We ran r2SCAN-D4/SMD//B3LYP-D4 with no outer waters on the aqueous conversion of [Co(NH2OH)2(H2O)4]²⁺ (octahedral, quartet, ligand bound by 1 O on N and 1 amine N, protonated at O on N and amine N) to [Co(NH2OH)2(H2O)3]²⁺ (square pyramidal, quartet, ligand bound by 1 O on N and 1 amine N, protonated at O on N and amine N) (balanced by liquid water; ligand, in any protonation state: hydroxylamine) (remark: not checked against measurements) and found that its standard free energy change ΔG° at 25 °C is 24.5 kJ/mol.
We ran LC-ωPBE-D3(BJ)/SMD//B3LYP-D4 with no outer waters on the aqueous conversion of [Cu(C3H5NO2S)(H2O)3] (square pyramidal, doublet, ligand bound by 1 amine N and 1 thiol S) to [Cu(C3H5NO2S)(H2O)2] (square planar, doublet, ligand bound by 1 amine N and 1 thiol S) (balanced by liquid water; ligand, in any protonation state: L-cysteinate) (remark: not checked against measurements) and found that its standard free energy change ΔG° at 25 °C is 4.2 kJ/mol.
When the aqueous conversion of [Cu(C2H7NO)(H2O)2]⁺ (T-shaped, singlet, ligand bound by 1 amine N, protonated at alcohol O) to [Cu(C2H7NO)(H2O)3]⁺ (seesaw, singlet, ligand bound by 1 amine N, protonated at alcohol O) (balanced by liquid water; ligand, in any protonation state: ethanolamine) is calculated with ωB97M-V/SMD//B3LYP-D4 with no outer waters (remark: not checked against measurements), the standard free energy change ΔG° at 25 °C is 12.1 kJ/mol.
We ran ωB97M-V/SMD//B3LYP-D4 with 12 explicit outer waters and a learned potential's vibrations on the aqueous conversion of [Fe(NO3)3(H2O)2] (pentagonal bipyramidal, sextet, ligand bound by 5 O) to [Fe(NO3)3(H2O)3] (pentagonal bipyramidal, sextet, ligand bound by 4 O) (balanced by liquid water; ligand, in any protonation state: nitrate) (remark: not checked against measurements; unsure by about 10 kJ/mol) and found that its standard free energy change ΔG° at 25 °C is 4.0 kJ/mol.
We ran ωB97M-V/SMD//B3LYP-D4 with no outer waters on the aqueous conversion of [Zn(HO2)3(H2O)2]⁻ (trigonal bipyramidal, singlet, ligand bound by 3 O, protonated at O ×3) to [Zn(HO2)(H2O2)2(OH)2]⁻ (trigonal bipyramidal, singlet, ligand bound by 1 O and 2 OH, protonated at O ×3 and coordinated O ×2) (balanced by liquid water; ligand, in any protonation state: peroxide) (remark: not checked against measurements) and found that its standard free energy change ΔG° at 25 °C is -3.3 kJ/mol.
We ran ωB97M-V/SMD//B3LYP-D4 with no outer waters on the aqueous conversion of [Hf(C2H4NO2)(OH)3(H2O)2] (distorted pentagonal bipyramidal, singlet, ligand bound by 1 O on N and 1 carbonyl O, protonated at amide N) to [Hf(C2H4NO2)(OH)3(H2O)] (octahedral, singlet, ligand bound by 1 O on N and 1 carbonyl O, protonated at amide N) (balanced by liquid water; ligand, in any protonation state: acetohydroxamate) (remark: not checked against measurements) and found that its standard free energy change ΔG° at 25 °C is -20.2 kJ/mol.
We ran PBE0-D3(BJ)/SMD//B3LYP-D4 with no outer waters on the aqueous conversion of [Co(NO3)(H2O)5]⁺ (octahedral, quartet, ligand bound by 1 O) to [Co(NO3)(H2O)4]⁺ (octahedral, quartet, ligand bound by 2 O) (balanced by liquid water; ligand, in any protonation state: nitrate) (remark: not checked against measurements) and found that its standard free energy change ΔG° at 25 °C is 3.6 kJ/mol.
We ran ωB97M-V/SMD//B3LYP-D4 with no outer waters on the aqueous conversion of [TiO(C3H2O4)(H2O)3] (distorted octahedral, singlet, ligand bound by 2 carboxyl O) to [Ti(C3H2O4)(OH)2(H2O)2] (octahedral, singlet, ligand bound by 2 carboxyl O) (balanced by liquid water; ligand, in any protonation state: malonate) (remark: not checked against measurements) and found that its standard free energy change ΔG° at 25 °C is -3.7 kJ/mol.
We ran LC-ωPBE-D3(BJ)/SMD//B3LYP-D4 with no outer waters on the aqueous conversion of [Ca(C4H4O6)(H2O)5] (dodecahedral, singlet, ligand bound by 2 alcohol OH and 1 carboxyl O, protonated at coordinated alcohol O ×2) to [Ca(C4H4O6)(H2O)6] (capped square antiprismatic, singlet, ligand bound by 2 alcohol OH and 1 carboxyl O, protonated at coordinated alcohol O ×2) (balanced by liquid water; ligand, in any protonation state: L-tartrate) (remark: not checked against measurements) and found that its standard free energy change ΔG° at 25 °C is 19.0 kJ/mol.
We ran PBE0-D3(BJ)/SMD//B3LYP-D4 with no outer waters on the aqueous conversion of [Cd(NH2OH)(OH)(H2O)4]⁺ (octahedral, singlet, ligand bound by 1 amine N, protonated at O on N) to [Cd(NH2OH)(OH)(H2O)3]⁺ (trigonal bipyramidal, singlet, ligand bound by 1 amine N, protonated at O on N) (balanced by liquid water; ligand, in any protonation state: hydroxylamine) (remark: not checked against measurements) and found that its standard free energy change ΔG° at 25 °C is 2.7 kJ/mol.
When the aqueous conversion of [Ni(C2H6NO)(H2O)4]⁺ (octahedral, triplet, ligand bound by 1 alcohol O and 1 amine N) to [Ni(C2H7NO)(OH)(H2O)4]⁺ (octahedral, triplet, ligand bound by 1 amine N, protonated at alcohol O) (balanced by liquid water; ligand, in any protonation state: ethanolamine) is calculated with PBE0-D3(BJ)/SMD//B3LYP-D4 with no outer waters (remark: not checked against measurements), the standard free energy change ΔG° at 25 °C is 1.2 kJ/mol.
When the aqueous conversion of [AsO2(HO2)(OH)]⁻ (tetrahedral, singlet, ligand bound by 1 O, protonated at O) to [As(HO2)(OH)5]⁻ (octahedral, singlet, ligand bound by 1 O, protonated at O) (balanced by liquid water; ligand, in any protonation state: peroxide) is calculated with ωB97M-V/SMD//B3LYP-D4 with 12 explicit outer waters and a learned potential's vibrations (remark: not checked against measurements; unsure by about 10 kJ/mol), the standard free energy change ΔG° at 25 °C is 25.0 kJ/mol.
When the aqueous conversion of [TeF(OH)3(H2O)] (distorted square pyramidal, singlet) to [TeF(OH)3(H2O)2] (octahedral, singlet) (balanced with H2O(l)) is calculated with r2SCAN-D4/SMD//B3LYP-D4 with no outer waters (remark: not checked against measurements), the standard free energy change ΔG° at 25 °C is 14.2 kJ/mol.
We ran LC-ωPBE-D3(BJ)/SMD//B3LYP-D4 with no outer waters on the aqueous conversion of [Zr(C2H2O3)(OH)2(H2O)3] (distorted pentagonal bipyramidal, singlet, ligand bound by 1 alcohol O and 1 carboxyl O) to [Zr(C2H3O3)(OH)3(H2O)] (octahedral, singlet, ligand bound by 1 alcohol OH and 1 carboxyl O, protonated at coordinated alcohol O) (balanced by liquid water; ligand, in any protonation state: glycolate) (remark: not checked against measurements) and found that its standard free energy change ΔG° at 25 °C is -17.5 kJ/mol.
When the aqueous conversion of [Sn(NO3)(H2O)3]⁺ (roughly square pyramidal, singlet, ligand bound by 2 O) to [Sn(NO3)(H2O)4]⁺ (square pyramidal, singlet, ligand bound by 1 O) (balanced by liquid water; ligand, in any protonation state: nitrate) is calculated with PBE0-D3(BJ)/SMD//B3LYP-D4 with no outer waters (remark: not checked against measurements), the standard free energy change ΔG° at 25 °C is 15.9 kJ/mol.
When the aqueous conversion of [Ag(C2H4NO2)(H2O)3] (distorted seesaw, singlet, ligand bound by 1 amine N) to [Ag(C2H4NO2)(H2O)] (T-shaped, singlet, ligand bound by 1 amine N and 1 carboxyl O) (balanced by liquid water; ligand, in any protonation state: glycinate) is calculated with ωB97M-V/SMD//B3LYP-D4 with no outer waters (remark: not checked against measurements), the standard free energy change ΔG° at 25 °C is -14.4 kJ/mol.
When the aqueous conversion of [W(OH)3(H2O)3]⁺ (distorted octahedral, triplet) to [W(OH)3(H2O)2]⁺ (trigonal bipyramidal, triplet) (balanced with H2O(l)) is calculated with r2SCAN-D4/SMD//B3LYP-D4 with no outer waters (remark: not checked against measurements), the standard free energy change ΔG° at 25 °C is 6.6 kJ/mol.
When the aqueous conversion of [RuF(OH)4(H2O)]²⁻ (octahedral, doublet) to [RuF(OH)4]²⁻ (square pyramidal, quartet) (balanced with H2O(l)) is calculated with r2SCAN-D4/SMD//B3LYP-D4 with no outer waters (remark: not checked against measurements), the standard free energy change ΔG° at 25 °C is 16.4 kJ/mol.
We ran r2SCAN-D4/SMD//B3LYP-D4 with no outer waters on the aqueous conversion of [Ni(C3H4N2)(OH)(H2O)4]⁺ (octahedral, triplet, ligand bound by 1 ring N, protonated at ring N) to [Ni(C3H3N2)(H2O)5]⁺ (octahedral, triplet, ligand bound by 1 ring N) (balanced by liquid water; ligand, in any protonation state: pyrazole) (remark: not checked against measurements) and found that its standard free energy change ΔG° at 25 °C is -2.0 kJ/mol.
When the aqueous conversion of [NiCl2(H2O)4]⁺ (octahedral, doublet) to [NiCl2(H2O)3]⁺ (square pyramidal, quartet) (balanced with H2O(l)) is calculated with ωB97M-V/SMD//B3LYP-D4 with no outer waters (remark: not checked against measurements; spin-contaminated), the standard free energy change ΔG° at 25 °C is 42.9 kJ/mol.
When the aqueous conversion of [RuF3(OH)(H2O)2]⁻ (octahedral, doublet) to [RuF3(OH)]⁻ (square planar, quartet) (balanced with H2O(l)) is calculated with r2SCAN-D4/SMD//B3LYP-D4 with no outer waters (remark: not checked against measurements), the standard free energy change ΔG° at 25 °C is -24.1 kJ/mol.
When the aqueous conversion of [NiCl3(H2O)3] (octahedral, doublet) to [NiCl3(H2O)2] (square pyramidal, quartet) (balanced with H2O(l)) is calculated with LC-ωPBE-D3(BJ)/SMD//B3LYP-D4 with no outer waters (remark: not checked against measurements; spin-contaminated), the standard free energy change ΔG° at 25 °C is 14.5 kJ/mol.
When the aqueous conversion of [Bi(C2H5O7P2)(OH)(H2O)4]⁻ (distorted pentagonal bipyramidal, singlet, ligand bound by 2 phosphoryl O, protonated at alcohol O and phosphoryl O) to [Bi(C2H4O7P2)(H2O)2]⁻ (square pyramidal, singlet, ligand bound by 1 alcohol O and 2 phosphoryl O, protonated at phosphoryl O) (balanced by liquid water; ligand, in any protonation state: 1-hydroxyethane-1,1-diphosphonate) is calculated with LC-ωPBE-D3(BJ)/SMD//B3LYP-D4 with no outer waters (remark: not checked against measurements), the standard free energy change ΔG° at 25 °C is -27.3 kJ/mol.
When the aqueous conversion of [In(C10H12N2O8)(H2O)2]⁻ (dodecahedral, singlet, ligand bound by 2 amine N and 4 carboxyl O) to [In(C10H12N2O8)]⁻ (octahedral, singlet, ligand bound by 2 amine N and 4 carboxyl O) (balanced by liquid water; ligand, in any protonation state: ethylenediaminetetraacetate) is calculated with ωB97M-V/SMD//B3LYP-D4 with no outer waters (remark: not checked against measurements), the standard free energy change ΔG° at 25 °C is -1.3 kJ/mol.